Simulation summary

wurtzite ZnO / GW (G0W0@PBE) / calculated energy band gap: 1.89 eV [measured: band gap = 3.4 eV (wurtzite, 300 K)]
RuCoNi2Si8 (R3m) / SevenNet-0 (machine-learned potential) / E_f: -0.42 eV/atom
hexagonal WMoS4 (#187), -1% equibiaxial strain in (0001) / LDA (remark: without LO-TO splitting) / highest optical phonon frequency at Γ: 477 cm⁻¹
tetragonal TiAgIr2 (#123) / PET-OMat-S (machine-learned potential) / V/N: 15.2 Å^3/atom